When a scandium-for-gallium substitution in GaSb (most stable configuration of each charge state) is calculated with HSE06 (remark: not checked against measurements), the elastic dipole P at charge 0, with P$_{ij}$ = P δ$_{ij}$ (positive for expansion of the host) is 5.1 eV.
We ran LAK on r2SCAN geometries on an H atom (of a hydroxyl; nearest O at 0.988 and 1.75 Å; its O has In at 2.21 Å (which has 5 O), In at 2.30 Å (5 O), In at 2.37 Å (6 O)) at interstitial H (charge -1; as a hydroxyl; nearest metals In at 2.3 Å, In at 2.6 Å, In at 2.7 Å, In at 2.9 Å and In at 3.0 Å) in In$_{2}$O$_{3}$ (amorphous) (remark: such values missed their lab check, which had only other elements; a learned potential made the glass; metals trap two of the electrons, and in HSE06 such forms are almost never as stable as charge +1; includes a lasting rearrangement of the glass) and found that its ²H C_Q is 0.217 MHz and its quadrupole asymmetry parameter η is 0.08.